Simulation summary

We ran PET-MAD-S 1.6+D3(BJ) (machine-learned potential) on PoTe3Se8 (P2/m) and found that its arithmetic mean of the Voigt and Reuss shear moduli is 16.04 GPa, its Young's modulus (Voigt–Reuss–Hill average) is 40.80 GPa, its Γ-point frequency of the computational cell's topmost phonon branch is 239.0 cm^-1, its alloy formation enthalpy from the R-3m parent compounds TeSe2 and PoSe2 is 0.284 meV atom⁻¹ and its Voigt-Reuss-Hill Poisson ratio ν_VRH is 0.272. We ran MACE-MPA-0 (machine-learned potential) on SrYO4 (Cm, No. 8) and found that its arithmetic mean of the Voigt and Reuss shear moduli is 29.67 GPa, its Young's modulus (Voigt–Reuss–Hill average) is 79.21 GPa, its Voigt-Reuss-Hill Poisson ratio ν_VRH is 0.335, its longitudinal wave velocity of the polycrystalline aggregate is 5.246 km s⁻¹, its transverse acoustic velocity v_T in polycrystalline form is 2.614 km s⁻¹ and its Debye temperature (elastic) is 351.5 K.